Relaxed structures from a DFT study of Os on Ta's site at the 1/2⟨111⟩ screw dislocation in Ta (Im-3m)

They can include metastable forms and reference structures, such as a clean host or a free molecule. Learned potentials proposed many of the starting structures, and made any amorphous part.

The defect in the dipole's cell (OsTa404), relaxed in PBEsol with the first 222 atoms held:
405
Lattice="20.1175 -20.9409 1.3583 20.1175 20.9409 -1.3583 0 0 8.5265" pbc="T T T"
Ta 20.804 17.443 -1.094
Ta 27.516 10.471 -0.531
Ta 15.443 8.143 -0.408
Ta 23.479 8.151 -0.363
Ta 15.443 12.799 -0.393
Ta 23.48 12.792 -0.355
Ta 19.456 10.471 -0.34
Ta 19.46 15.12 -0.248
Ta 34.257 3.521 -0.124
Ta 6.075 5.815 -0.018
Ta 19.476 19.778 -0.01
Ta 10.098 3.543 0.249
Ta 4.705 -1.177 0.336
Ta 36.921 -1.159 0.41
Ta 11.452 -3.509 0.509
Ta 14.115 5.815 0.529
Ta 26.17 8.152 0.489
Ta 14.104 10.471 0.475
Ta 26.17 12.791 0.496
Ta 11.443 -8.153 0.598
Ta 18.118 8.146 0.607
Ta 22.138 10.472 0.596
Ta 18.118 12.797 0.62
Ta 8.746 1.156 0.714
Ta 4.737 3.485 0.741
Ta 22.138 15.115 0.682
Ta 18.13 17.451 0.797
Ta 7.401 -5.836 0.891
Ta 14.124 1.143 0.868
Ta 32.905 5.837 1.008
Ta 8.749 5.826 1.104
Ta 18.167 -15.114 1.217
Ta 3.366 -3.504 1.169
Ta 7.351 -1.213 1.179
Ta 28.863 8.154 1.301
Ta 14.135 -12.79 1.402
Ta 14.135 -8.151 1.41
Ta 12.771 8.145 1.365
Ta 3.385 1.16 1.489
Ta 12.771 3.489 1.484
Ta 16.779 10.472 1.513
Ta 24.824 10.471 1.48
Ta 10.094 -10.47 1.628
Ta 10.095 -5.832 1.634
Ta 10.096 -1.192 1.639
Ta 35.601 1.178 1.563
Ta 16.785 5.818 1.579
Ta 20.797 8.15 1.568
Ta 20.796 12.794 1.581
Ta 16.786 15.125 1.607
Ta 24.825 15.109 1.56
Ta 20.804 17.443 1.748
Ta 20.829 -19.777 1.908
Ta 7.421 3.49 1.853
Ta 6.049 -3.521 2.023
Ta 16.822 -17.436 2.087
Ta 20.845 -15.119 2.147
Ta 12.84 -1.213 2.105
Ta 31.56 8.154 2.078
Ta 11.442 5.825 2.249
Ta 16.825 -12.791 2.253
Ta 2.035 -1.172 2.281
Ta 27.516 10.471 2.311
Ta 12.789 -10.47 2.43
Ta 12.789 -5.837 2.379
Ta 6.066 1.143 2.444
Ta 15.443 8.143 2.435
Ta 15.443 12.799 2.449
Ta 38.271 1.172 2.46
Ta 23.479 8.151 2.48
Ta 19.456 10.471 2.502
Ta 23.48 12.792 2.488
Ta 11.444 1.152 2.59
Ta 15.453 3.483 2.594
Ta 19.46 15.12 2.594
Ta 8.746 -8.153 2.663
Ta 34.257 3.521 2.718
Ta 8.739 -3.509 2.764
Ta 6.075 5.815 2.825
Ta 19.476 19.778 2.833
Ta 19.501 -17.442 2.993
Ta 23.519 -15.124 3.134
Ta 10.098 3.543 3.091
Ta 15.48 -15.108 3.181
Ta 4.705 -1.177 3.178
Ta 15.481 -10.47 3.261
Ta 36.921 -1.159 3.252
Ta 26.17 8.152 3.331
Ta 14.104 10.471 3.317
Ta 26.17 12.791 3.339
Ta 11.443 -8.153 3.44
Ta 11.452 -3.509 3.352
Ta 14.115 5.815 3.371
Ta 18.118 8.146 3.449
Ta 22.138 10.472 3.438
Ta 18.118 12.796 3.462
Ta 22.138 15.115 3.524
Ta 8.746 1.156 3.556
Ta 4.737 3.485 3.583
Ta 18.13 17.451 3.639
Ta 7.401 -5.836 3.733
Ta 14.124 1.143 3.71
Ta 32.905 5.837 3.85
Ta 22.175 -17.45 3.944
Ta 8.749 5.826 3.946
Ta 3.366 -3.504 4.011
Ta 7.351 -1.213 4.021
Ta 18.167 -15.114 4.059
Ta 28.863 8.154 4.143
Ta 14.135 -12.79 4.245
Ta 12.771 8.145 4.207
Ta 14.135 -8.151 4.252
Ta 3.385 1.16 4.331
Ta 12.771 3.489 4.326
Ta 24.824 10.471 4.322
Ta 35.601 1.178 4.405
Ta 16.785 5.818 4.422
Ta 20.797 8.15 4.41
Ta 16.779 10.472 4.355
Ta 20.796 12.794 4.423
Ta 16.786 15.125 4.449
Ta 24.825 15.109 4.402
Ta 10.094 -10.47 4.47
Ta 10.095 -5.832 4.476
Ta 10.096 -1.192 4.481
Ta 20.804 17.443 4.59
Ta 7.421 3.49 4.695
Ta 20.829 -19.777 4.751
Ta 16.822 -17.436 4.93
Ta 6.049 -3.521 4.865
Ta 12.84 -1.213 4.947
Ta 31.56 8.154 4.92
Ta 20.845 -15.119 4.989
Ta 16.824 -12.791 5.095
Ta 2.035 -1.172 5.123
Ta 11.441 5.825 5.091
Ta 12.789 -5.837 5.221
Ta 27.516 10.471 5.153
Ta 12.789 -10.47 5.272
Ta 6.066 1.143 5.286
Ta 38.271 1.172 5.302
Ta 15.443 8.143 5.277
Ta 23.479 8.151 5.322
Ta 19.456 10.471 5.344
Ta 15.443 12.799 5.292
Ta 23.48 12.792 5.33
Ta 11.444 1.152 5.432
Ta 15.453 3.483 5.436
Ta 19.46 15.12 5.436
Ta 8.746 -8.153 5.505
Ta 8.739 -3.509 5.606
Ta 34.257 3.521 5.56
Ta 6.075 5.815 5.667
Ta 19.476 19.778 5.675
Ta 19.501 -17.442 5.835
Ta 10.098 3.543 5.934
Ta 15.48 -15.108 6.023
Ta 23.519 -15.124 5.976
Ta 4.705 -1.177 6.02
Ta 15.481 -10.47 6.103
Ta 36.921 -1.159 6.094
Ta 11.452 -3.509 6.194
Ta 14.115 5.815 6.213
Ta 26.17 8.152 6.173
Ta 14.104 10.471 6.159
Ta 26.17 12.791 6.181
Ta 11.443 -8.153 6.282
Ta 18.118 8.146 6.291
Ta 22.138 10.472 6.28
Ta 18.118 12.796 6.304
Ta 8.746 1.156 6.398
Ta 4.736 3.485 6.425
Ta 22.138 15.115 6.365
Ta 18.13 17.451 6.481
Ta 7.401 -5.836 6.575
Ta 14.124 1.143 6.553
Ta 32.905 5.837 6.692
Ta 22.175 -17.45 6.786
Ta 8.749 5.826 6.788
Ta 18.167 -15.114 6.901
Ta 3.366 -3.504 6.854
Ta 7.351 -1.213 6.863
Ta 12.771 8.145 7.049
Ta 28.863 8.154 6.985
Ta 14.135 -12.79 7.087
Ta 14.135 -8.151 7.094
Ta 3.385 1.16 7.173
Ta 35.601 1.178 7.247
Ta 12.771 3.489 7.168
Ta 16.779 10.472 7.197
Ta 24.824 10.471 7.163
Ta 24.825 15.109 7.244
Ta 10.094 -10.47 7.313
Ta 10.095 -5.832 7.318
Ta 10.096 -1.192 7.323
Ta 16.785 5.818 7.263
Ta 20.797 8.15 7.252
Ta 20.796 12.794 7.264
Ta 16.786 15.125 7.291
Ta 7.421 3.49 7.536
Ta 20.829 -19.777 7.593
Ta 6.049 -3.521 7.707
Ta 16.822 -17.436 7.772
Ta 20.845 -15.119 7.831
Ta 12.839 -1.213 7.789
Ta 31.56 8.154 7.762
Ta 16.824 -12.791 7.938
Ta 11.442 5.825 7.933
Ta 2.035 -1.172 7.965
Ta 12.789 -10.47 8.114
Ta 12.789 -5.837 8.063
Ta 6.066 1.143 8.128
Ta 38.271 1.173 8.144
Ta 8.746 -8.153 8.347
Ta 11.444 1.152 8.274
Ta 15.453 3.483 8.277
Ta 8.739 -3.509 8.448
Ta 19.501 -17.442 8.678
Ta 23.519 -15.124 8.819
Ta 15.48 -15.108 8.865
Ta 15.481 -10.47 8.946
Ta 22.175 -17.45 9.629
Ta 11.428 10.474 -0.603
Ta 19.46 5.821 -0.274
Ta 23.483 3.498 -0.213
Ta 19.483 1.158 -0.063
Ta 15.489 -1.179 0.119
Ta 30.209 1.191 0.249
Ta 30.209 5.832 0.266
Ta 10.093 8.148 0.263
Ta 27.479 -3.484 0.381
Ta 27.528 -8.134 0.529
Ta 26.164 3.512 0.649
Ta 32.952 1.213 0.721
Ta 22.138 5.824 0.662
Ta 31.548 -5.824 0.787
Ta 18.132 3.488 0.756
Ta 22.158 1.158 0.875
Ta 18.162 -1.175 1.029
Ta 26.183 -1.138 1.05
Ta 18.174 -5.823 1.242
Ta 22.167 -3.49 1.164
Ta 35.568 -3.484 1.157
Ta 31.554 -1.159 1.176
Ta 22.188 -12.793 1.277
Ta 18.17 -10.47 1.302
Ta 22.196 -8.13 1.28
Ta 14.143 -3.52 1.26
Ta 26.2 -10.462 1.422
Ta 26.194 -5.82 1.372
Ta 28.853 3.509 1.395
Ta 12.768 12.799 1.376
Ta 24.823 5.83 1.545
Ta 30.204 -8.141 1.632
Ta 30.192 -3.542 1.626
Ta 20.806 3.494 1.713
Ta 16.806 1.156 1.83
Ta 24.818 1.166 1.791
Ta 34.229 -5.815 1.911
Ta 20.841 -1.168 1.97
Ta 31.567 3.509 1.977
Ta 16.824 -3.507 2.123
Ta 24.847 -3.48 2.104
Ta 28.85 -1.155 2.14
Ta 20.853 -10.465 2.235
Ta 20.855 -5.817 2.174
Ta 11.431 10.471 2.24
Ta 24.863 -12.795 2.29
Ta 16.829 -8.149 2.261
Ta 24.86 -8.132 2.302
Ta 34.238 -1.143 2.296
Ta 27.516 5.836 2.367
Ta 28.875 -10.47 2.501
Ta 28.856 -5.82 2.483
Ta 23.482 3.503 2.627
Ta 19.46 5.821 2.568
Ta 27.466 1.213 2.662
Ta 19.478 1.162 2.778
Ta 32.881 -3.491 2.881
Ta 23.51 -1.168 2.918
Ta 19.503 -3.499 3.043
Ta 15.486 -1.179 2.962
Ta 30.211 1.19 3.091
Ta 30.209 5.833 3.109
Ta 10.093 8.148 3.106
Ta 19.511 -12.791 3.159
Ta 23.528 -10.467 3.223
Ta 19.511 -8.147 3.169
Ta 15.483 -5.833 3.199
Ta 23.527 -5.805 3.152
Ta 27.52 -3.486 3.238
Ta 27.534 -12.796 3.362
Ta 27.532 -8.143 3.375
Ta 26.162 3.517 3.492
Ta 22.138 5.828 3.504
Ta 31.553 -5.827 3.629
Ta 32.953 1.213 3.563
Ta 18.129 3.49 3.599
Ta 22.151 1.17 3.719
Ta 18.157 -1.173 3.873
Ta 26.175 -1.157 3.889
Ta 22.191 -3.491 3.996
Ta 35.569 -3.485 3.998
Ta 31.556 -1.158 4.019
Ta 22.189 -12.795 4.119
Ta 18.168 -10.47 4.144
Ta 22.188 -8.144 4.123
Ta 18.171 -5.827 4.086
Ta 14.143 -3.52 4.102
Ta 26.187 -5.801 4.207
Ta 28.852 3.505 4.237
Ta 12.768 12.798 4.219
Ta 26.201 -10.467 4.266
Ta 24.824 5.83 4.389
Ta 30.208 -8.143 4.476
Ta 30.211 -3.544 4.469
Ta 24.821 1.17 4.633
Ta 20.803 3.499 4.552
Ta 16.807 1.156 4.674
Ta 34.23 -5.816 4.754
Ta 20.836 -1.171 4.813
Ta 31.566 3.508 4.819
Ta 20.854 -5.816 5.016
Ta 16.83 -3.507 4.965
Ta 24.854 -3.489 5.032
Ta 28.851 -1.156 4.984
Ta 24.863 -12.796 5.134
Ta 20.85 -10.47 5.076
Ta 16.828 -8.149 5.105
Ta 24.865 -8.13 5.144
Ta 34.239 -1.143 5.138
Ta 11.428 10.473 5.082
Ta 27.516 5.835 5.209
Ta 28.872 -10.465 5.341
Ta 28.853 -5.819 5.327
Ta 19.46 5.82 5.411
Ta 27.459 1.197 5.505
Ta 23.482 3.499 5.471
Ta 19.483 1.159 5.622
Ta 32.885 -3.491 5.724
Ta 15.488 -1.18 5.804
Ta 23.498 -1.153 5.753
Ta 19.52 -3.5 5.886
Ta 30.209 1.189 5.935
Ta 30.209 5.832 5.95
Ta 10.094 8.148 5.947
Ta 19.51 -12.791 6.001
Ta 19.515 -8.146 6.013
Ta 15.485 -5.832 6.042
Ta 23.516 -5.827 5.985
Ta 23.528 -10.463 6.066
Ta 27.54 -3.488 6.077
Ta 27.534 -12.793 6.204
Ta 27.526 -8.131 6.22
Ta 26.163 3.511 6.333
Ta 22.139 5.824 6.347
Ta 32.953 1.212 6.405
Ta 18.131 3.488 6.442
Ta 31.549 -5.823 6.472
Ta 22.157 1.161 6.566
Ta 18.162 -1.176 6.714
Ta 26.158 -1.193 6.746
Ta 35.568 -3.485 6.841
Ta 18.174 -5.825 6.925
Ta 14.143 -3.52 6.944
Ta 22.233 -3.498 6.853
Ta 31.555 -1.16 6.861
Ta 22.19 -12.792 6.962
Ta 18.169 -10.469 6.987
Ta 22.192 -8.137 6.972
Ta 26.2 -10.461 7.107
Ta 26.16 -5.755 7.054
Ta 28.85 3.503 7.08
Ta 12.767 12.798 7.06
Ta 24.823 5.828 7.231
Ta 30.204 -8.14 7.316
Ta 30.196 -3.54 7.318
Ta 20.807 3.493 7.396
Ta 16.808 1.155 7.515
Ta 24.825 1.155 7.477
Ta 34.227 -5.816 7.597
Ta 20.849 -1.177 7.656
Ta 31.565 3.508 7.661
Ta 16.83 -3.508 7.807
Os 24.844 -3.489 7.831
Ta 28.844 -1.158 7.826
Ta 20.852 -10.465 7.92
Ta 16.829 -8.149 7.946
Ta 20.86 -5.815 7.859
Ta 24.863 -12.794 7.975
Ta 24.862 -8.12 7.986
Ta 34.237 -1.144 7.98
Ta 27.514 5.834 8.05
Ta 28.873 -10.464 8.184
Ta 28.846 -5.809 8.167
Ta 27.462 1.201 8.34
Ta 32.878 -3.491 8.565
Ta 23.537 -1.215 8.597
Ta 19.513 -3.499 8.72
Ta 19.51 -12.792 8.844
Ta 23.542 -5.767 8.823
Ta 23.527 -10.462 8.908
Ta 19.514 -8.145 8.856
Ta 15.485 -5.833 8.883
Ta 27.533 -12.793 9.046

The defect in the dipole's cell (OsTa404), relaxed in PBEsol with the first 222 atoms held:
405
Lattice="20.1175 -20.9409 1.3583 20.1175 20.9409 -1.3583 0 0 8.5265" pbc="T T T"
Ta 20.804 17.443 -1.094
Ta 27.516 10.471 -0.531
Ta 23.479 8.151 -0.363
Ta 23.48 12.792 -0.355
Ta 19.458 5.823 -0.274
Ta 19.456 10.471 -0.34
Ta 19.476 1.164 -0.065
Ta 19.476 19.778 -0.01
Ta 15.485 -1.178 0.117
Ta 10.098 3.543 0.249
Ta 4.705 -1.177 0.336
Ta 30.211 5.833 0.265
Ta 11.452 -3.509 0.509
Ta 26.17 8.152 0.489
Ta 26.17 12.791 0.496
Ta 11.443 -8.153 0.598
Ta 18.118 8.146 0.607
Ta 22.138 10.472 0.596
Ta 8.746 1.156 0.714
Ta 4.737 3.485 0.741
Ta 22.137 5.828 0.661
Ta 22.138 15.115 0.682
Ta 18.129 3.491 0.756
Ta 7.401 -5.836 0.891
Ta 14.124 1.143 0.868
Ta 18.154 -1.172 1.024
Ta 32.905 5.837 1.008
Ta 18.167 -15.114 1.217
Ta 3.366 -3.504 1.169
Ta 7.351 -1.213 1.179
Ta 18.167 -10.471 1.303
Ta 14.141 -3.52 1.258
Ta 28.863 8.154 1.301
Ta 14.135 -12.79 1.402
Ta 14.135 -8.151 1.41
Ta 3.385 1.16 1.489
Ta 12.771 3.489 1.484
Ta 24.823 5.833 1.543
Ta 24.824 10.471 1.48
Ta 10.094 -10.47 1.628
Ta 10.095 -5.832 1.634
Ta 10.096 -1.192 1.639
Ta 16.785 5.818 1.579
Ta 20.797 8.15 1.568
Ta 20.796 12.794 1.581
Ta 24.825 15.109 1.56
Ta 20.803 3.499 1.711
Ta 20.804 17.443 1.748
Ta 16.803 1.158 1.829
Ta 20.829 -19.777 1.908
Ta 7.421 3.49 1.853
Ta 6.049 -3.521 2.023
Ta 16.822 -17.436 2.087
Ta 20.845 -15.119 2.147
Ta 16.823 -3.507 2.117
Ta 12.84 -1.213 2.105
Ta 31.56 8.154 2.078
Ta 16.825 -12.791 2.253
Ta 16.826 -8.151 2.261
Ta 2.035 -1.172 2.281
Ta 27.516 10.471 2.311
Ta 12.789 -10.47 2.43
Ta 12.789 -5.837 2.379
Ta 6.066 1.143 2.444
Ta 27.517 5.838 2.362
Ta 38.271 1.172 2.46
Ta 23.479 8.151 2.48
Ta 19.456 10.471 2.502
Ta 23.48 12.792 2.488
Ta 11.444 1.152 2.59
Ta 15.453 3.483 2.594
Ta 19.458 5.823 2.568
Ta 8.746 -8.153 2.663
Ta 8.739 -3.509 2.764
Ta 19.476 1.164 2.777
Ta 19.476 19.778 2.833
Ta 19.501 -17.442 2.993
Ta 15.485 -1.178 2.959
Ta 10.098 3.543 3.091
Ta 30.211 5.833 3.107
Ta 15.48 -15.108 3.181
Ta 19.509 -12.793 3.16
Ta 15.482 -5.833 3.197
Ta 4.705 -1.177 3.178
Ta 15.481 -10.47 3.261
Ta 26.17 8.152 3.331
Ta 26.17 12.791 3.339
Ta 11.443 -8.153 3.44
Ta 11.452 -3.509 3.352
Ta 18.118 8.146 3.449
Ta 22.138 10.472 3.438
Ta 22.137 5.828 3.503
Ta 22.138 15.115 3.524
Ta 8.746 1.156 3.556
Ta 4.737 3.485 3.583
Ta 18.129 3.491 3.598
Ta 7.401 -5.836 3.733
Ta 14.124 1.143 3.71
Ta 32.905 5.837 3.85
Ta 22.175 -17.45 3.944
Ta 18.154 -1.172 3.866
Ta 3.366 -3.504 4.011
Ta 7.351 -1.213 4.021
Ta 18.167 -15.114 4.059
Ta 18.167 -10.471 4.145
Ta 14.141 -3.52 4.1
Ta 28.863 8.154 4.143
Ta 14.135 -12.79 4.245
Ta 14.135 -8.151 4.252
Ta 3.385 1.16 4.331
Ta 12.771 3.489 4.326
Ta 24.824 10.471 4.322
Ta 16.785 5.818 4.422
Ta 24.823 5.833 4.386
Ta 20.797 8.15 4.41
Ta 20.796 12.794 4.423
Ta 24.825 15.109 4.402
Ta 10.094 -10.47 4.47
Ta 10.095 -5.832 4.476
Ta 10.096 -1.192 4.481
Ta 20.803 3.499 4.553
Ta 20.804 17.443 4.59
Ta 16.803 1.158 4.671
Ta 7.421 3.49 4.695
Ta 20.829 -19.777 4.751
Ta 16.822 -17.436 4.93
Ta 6.049 -3.521 4.865
Ta 12.84 -1.213 4.947
Ta 31.56 8.154 4.92
Ta 20.845 -15.119 4.989
Ta 16.823 -3.507 4.959
Ta 16.824 -12.791 5.095
Ta 16.826 -8.151 5.103
Ta 2.035 -1.172 5.123
Ta 12.789 -5.837 5.221
Ta 27.517 5.837 5.204
Ta 27.516 10.471 5.153
Ta 12.789 -10.47 5.272
Ta 6.066 1.143 5.286
Ta 38.271 1.172 5.302
Ta 23.479 8.151 5.322
Ta 19.456 10.471 5.344
Ta 23.48 12.792 5.33
Ta 11.444 1.152 5.432
Ta 15.453 3.483 5.436
Ta 19.458 5.823 5.41
Ta 8.746 -8.153 5.505
Ta 8.739 -3.509 5.606
Ta 19.476 1.164 5.619
Ta 19.476 19.778 5.675
Ta 19.501 -17.442 5.835
Ta 15.485 -1.178 5.801
Ta 10.098 3.543 5.934
Ta 30.211 5.833 5.949
Ta 15.48 -15.108 6.023
Ta 19.509 -12.793 6.002
Ta 15.482 -5.833 6.039
Ta 4.705 -1.177 6.02
Ta 15.481 -10.47 6.103
Ta 11.452 -3.509 6.194
Ta 26.17 8.152 6.173
Ta 26.17 12.791 6.181
Ta 11.443 -8.153 6.282
Ta 22.137 5.828 6.345
Ta 18.118 8.146 6.291
Ta 22.138 10.472 6.28
Ta 8.746 1.156 6.398
Ta 4.736 3.485 6.425
Ta 18.129 3.491 6.441
Ta 22.138 15.115 6.365
Ta 7.401 -5.836 6.575
Ta 14.124 1.143 6.553
Ta 18.154 -1.172 6.708
Ta 32.905 5.837 6.692
Ta 22.175 -17.45 6.786
Ta 18.167 -15.114 6.901
Ta 3.366 -3.504 6.854
Ta 14.141 -3.52 6.942
Ta 7.351 -1.213 6.863
Ta 18.167 -10.471 6.987
Ta 28.863 8.154 6.985
Ta 14.135 -12.79 7.087
Ta 14.135 -8.151 7.094
Ta 3.385 1.16 7.173
Ta 12.771 3.489 7.168
Ta 24.823 5.833 7.227
Ta 24.824 10.471 7.163
Ta 24.825 15.109 7.244
Ta 10.094 -10.47 7.313
Ta 10.095 -5.832 7.318
Ta 10.096 -1.192 7.323
Ta 16.785 5.818 7.263
Ta 20.797 8.15 7.252
Ta 20.796 12.794 7.264
Ta 20.803 3.499 7.395
Ta 16.803 1.158 7.513
Ta 7.421 3.49 7.536
Ta 20.829 -19.777 7.593
Ta 6.049 -3.521 7.707
Ta 16.822 -17.436 7.772
Ta 20.845 -15.119 7.831
Ta 16.823 -3.507 7.802
Ta 12.839 -1.213 7.789
Ta 31.56 8.154 7.762
Ta 16.824 -12.791 7.938
Ta 16.826 -8.151 7.946
Ta 2.035 -1.172 7.965
Ta 27.517 5.838 8.046
Ta 12.789 -10.47 8.114
Ta 12.789 -5.837 8.063
Ta 6.066 1.143 8.128
Ta 38.271 1.173 8.144
Ta 8.746 -8.153 8.347
Ta 11.444 1.152 8.274
Ta 15.453 3.483 8.277
Ta 8.739 -3.509 8.448
Ta 19.501 -17.442 8.678
Ta 19.508 -12.793 8.845
Ta 15.48 -15.108 8.865
Ta 15.481 -10.47 8.946
Ta 15.482 -5.833 8.882
Ta 22.175 -17.45 9.629
Ta 11.425 10.481 -0.602
Ta 15.442 8.145 -0.408
Ta 15.438 12.801 -0.396
Ta 19.458 15.12 -0.25
Ta 23.483 3.506 -0.218
Ta 34.256 3.52 -0.125
Ta 6.076 5.818 -0.018
Ta 23.511 -1.162 0.075
Ta 30.208 1.187 0.264
Ta 10.093 8.155 0.265
Ta 27.556 -3.554 0.417
Ta 36.917 -1.16 0.406
Ta 14.114 5.817 0.529
Ta 14.098 10.474 0.475
Ta 26.166 3.517 0.639
Ta 18.117 12.797 0.618
Ta 32.954 1.212 0.722
Ta 31.514 -5.83 0.769
Ta 18.128 17.451 0.793
Ta 22.155 1.17 0.877
Ta 26.192 -1.16 1.038
Ta 22.183 -3.492 1.149
Ta 35.564 -3.487 1.149
Ta 8.749 5.829 1.103
Ta 18.17 -5.827 1.239
Ta 31.554 -1.169 1.16
Ta 22.19 -12.794 1.279
Ta 22.193 -8.142 1.296
Ta 26.207 -10.457 1.418
Ta 26.18 -5.817 1.39
Ta 28.853 3.508 1.389
Ta 12.77 8.145 1.368
Ta 12.764 12.803 1.375
Ta 16.777 10.473 1.511
Ta 30.214 -8.151 1.642
Ta 35.6 1.177 1.56
Ta 16.781 15.125 1.601
Ta 30.208 -3.534 1.659
Ta 24.825 1.175 1.782
Ta 34.218 -5.815 1.902
Ta 20.832 -1.165 1.965
Ta 31.565 3.508 1.977
Ta 20.852 -10.469 2.239
Ta 20.847 -5.821 2.179
Ta 24.864 -3.487 2.155
Ta 28.859 -1.168 2.184
Ta 11.441 5.826 2.25
Ta 11.43 10.472 2.245
Ta 24.866 -12.794 2.29
Ta 24.871 -8.139 2.31
Ta 34.233 -1.146 2.286
Ta 28.858 -5.825 2.444
Ta 15.443 8.144 2.434
Ta 15.44 12.8 2.443
Ta 28.872 -10.458 2.5
Ta 27.466 1.211 2.635
Ta 23.483 3.506 2.623
Ta 19.458 15.12 2.591
Ta 34.256 3.52 2.718
Ta 6.076 5.816 2.824
Ta 32.879 -3.496 2.879
Ta 23.507 -1.159 2.914
Ta 19.504 -3.498 3.033
Ta 23.521 -15.122 3.133
Ta 30.207 1.193 3.108
Ta 10.094 8.149 3.107
Ta 23.529 -10.469 3.226
Ta 19.51 -8.149 3.175
Ta 23.519 -5.817 3.177
Ta 36.918 -1.16 3.248
Ta 27.539 -3.504 3.263
Ta 14.102 10.473 3.319
Ta 27.535 -12.793 3.36
Ta 27.54 -8.132 3.374
Ta 14.114 5.817 3.372
Ta 26.165 3.521 3.482
Ta 18.117 12.797 3.46
Ta 31.543 -5.824 3.626
Ta 32.954 1.213 3.564
Ta 18.129 17.452 3.636
Ta 22.152 1.173 3.719
Ta 26.185 -1.146 3.88
Ta 8.749 5.829 3.947
Ta 22.18 -3.489 3.992
Ta 35.567 -3.483 3.991
Ta 31.551 -1.165 4.005
Ta 22.188 -12.795 4.121
Ta 22.191 -8.145 4.14
Ta 18.171 -5.827 4.082
Ta 26.205 -5.815 4.224
Ta 28.854 3.51 4.232
Ta 12.768 8.15 4.209
Ta 12.763 12.801 4.22
Ta 26.202 -10.468 4.262
Ta 35.601 1.178 4.403
Ta 16.777 10.472 4.355
Ta 16.785 15.125 4.442
Ta 30.207 -8.133 4.48
Ta 30.2 -3.551 4.498
Ta 24.822 1.179 4.623
Ta 34.232 -5.814 4.743
Ta 20.833 -1.165 4.809
Ta 31.567 3.508 4.821
Ta 20.852 -5.821 5.021
Ta 24.858 -3.489 4.997
Ta 28.864 -1.164 5.027
Ta 24.864 -12.798 5.131
Ta 20.852 -10.469 5.083
Ta 34.234 -1.146 5.129
Ta 11.44 5.828 5.092
Ta 11.425 10.484 5.089
Ta 24.87 -8.136 5.153
Ta 28.878 -10.458 5.343
Ta 15.441 8.145 5.277
Ta 15.438 12.802 5.287
Ta 28.87 -5.829 5.377
Ta 19.458 15.12 5.434
Ta 27.466 1.21 5.476
Ta 23.483 3.506 5.466
Ta 34.256 3.519 5.561
Ta 32.876 -3.495 5.721
Ta 6.077 5.818 5.667
Ta 23.51 -1.161 5.758
Ta 19.505 -3.499 5.875
Ta 10.094 8.155 5.949
Ta 23.521 -15.122 5.976
Ta 19.511 -8.148 6.017
Ta 23.535 -5.817 6.019
Ta 30.207 1.189 5.95
Ta 23.533 -10.467 6.071
Ta 27.532 -3.487 6.099
Ta 36.918 -1.16 6.091
Ta 27.536 -12.788 6.203
Ta 27.533 -8.151 6.211
Ta 14.114 5.816 6.214
Ta 14.1 10.474 6.158
Ta 26.166 3.518 6.325
Ta 18.115 12.797 6.302
Ta 32.95 1.207 6.406
Ta 31.567 -5.829 6.461
Ta 18.127 17.451 6.478
Ta 22.153 1.17 6.562
Ta 26.191 -1.152 6.726
Ta 22.184 -3.492 6.833
Ta 35.563 -3.486 6.833
Ta 31.545 -1.177 6.844
Ta 8.749 5.831 6.788
Ta 18.17 -5.827 6.924
Ta 22.189 -12.793 6.963
Ta 22.193 -8.143 6.979
Ta 26.206 -10.46 7.11
Ta 26.24 -5.819 7.084
Ta 28.853 3.506 7.075
Ta 12.769 8.15 7.052
Ta 12.759 12.805 7.06
Ta 35.599 1.176 7.246
Ta 16.776 10.472 7.196
Ta 30.189 -8.093 7.33
Ta 16.78 15.125 7.285
Ta 30.192 -3.602 7.351
Ta 24.825 1.174 7.467
Ta 34.221 -5.815 7.591
Ta 20.833 -1.165 7.651
Ta 31.566 3.506 7.662
Ta 24.87 -3.495 7.84
Ta 20.852 -10.469 7.924
Ta 20.853 -5.822 7.863
Ta 28.874 -1.191 7.875
Ta 11.44 5.829 7.934
Ta 24.866 -12.794 7.974
Ta 24.874 -8.134 7.995
Ta 34.232 -1.148 7.97
Ta 28.875 -10.448 8.184
Os 28.865 -5.833 8.175
Ta 27.471 1.2 8.32
Ta 32.871 -3.502 8.563
Ta 19.506 -3.498 8.717
Ta 23.521 -15.123 8.818
Ta 23.531 -10.467 8.913
Ta 19.512 -8.149 8.859
Ta 23.529 -5.817 8.855
Ta 27.536 -12.787 9.045
Ta 27.557 -8.094 9.049
